We ran TPSS on the Zr-Au-Sn compound ZrAuSn₂ in P4/mmm and found that its density of states N(E) averaged over approximately E_F ± 0.2 eV is 0.495 states/eV per atom and its mean Fermi velocity ⟨v_F⟩ is 5.552 10⁵ m/s.
We ran r²SCAN on lutetium silver gallium sulfide (LuAg₂GaS₄) in I4̄ (remark: without LO-TO splitting) and found that its highest Γ-point phonon frequency is 350 cm^-1.
We ran GGA-PBEsol on ordered Sr₀.₅Ca₀.₅BiO₃ in R3 (-2.25% (101̄0) biaxial strain) and found that its lowest q = 0 optical phonon frequency ν_opt (minus sign if imaginary) is 91.18 cm^-1, its orientationally averaged electronic relative permittivity ε_r,∞ is 5.141 and its directionally averaged long-wavelength refractive index is 2.267.
When sodium selenide (Na₂Se₅) in C2/m is calculated with r²SCAN, the lowest q = 0 optical phonon frequency ν_opt (minus sign if imaginary) is -33.11 cm^-1.
When N₂PbSi in I4̄2d is calculated with HSE, the calculated smallest direct gap is 1.550 eV.
We ran mBEEF on calcium rhodium arsenide (Ca₂Rh₃As) in R3̄m (+0.5% (0001) biaxial strain) and found that its density of states N(E) averaged over approximately E_F ± 0.2 eV is 0.481 states/eV per atom, its strain energy per atom is 0.428 meV/atom and its average in-plane stress (σ_xx + σ_yy)/2 (tensile > 0) is 1.057 GPa.
When platinum bismuth telluride (PtBiTe) in Pmn2₁ (ε_[001] = +1.6%, uniaxial) is calculated with r²SCAN, the density of states N(E) averaged over approximately E_F ± 0.2 eV is 0.516 states/eV per atom, the strain energy per atom is 2.074 meV/atom and the uniaxial stress (+ tensile, − compressive) is 1.519 GPa.
We ran SevenNet-l3i5 (machine-learned potential) on the Y-Pd-In-Al compound Y₃PdIn₂Al₃ in P6̄2m and found that its lowest q = 0 optical phonon frequency ν_opt (minus sign if imaginary) is 73.51 cm^-1.
We ran HSE on F₄H₂KTl in I422 and found that its lowest q = 0 optical phonon frequency ν_opt (minus sign if imaginary) is 64.12 cm^-1.
We ran HSE on In3GaP3As in Cm (-1.2% biaxial strain in the (001) plane) and found that its a is 13.53 Å, its lattice constant b is 4.078 Å, its lattice parameter c is 7.225 Å, its ρ is 4.913 g/cm3, its ⟨d_NN⟩ is 2.468 Å and its minimum first-shell distance around In is 2.521 Å.
When the W-Cr compound W₅Cr in P4/mmm is calculated with PET-OMat-S (machine-learned potential) (remark: without LO-TO splitting), the highest Γ-point phonon frequency is 287 cm^-1.
When BaCaSi4 in C2221 is calculated with GGA-PBEsol, the cell volume per atom is 23 Å3/atom.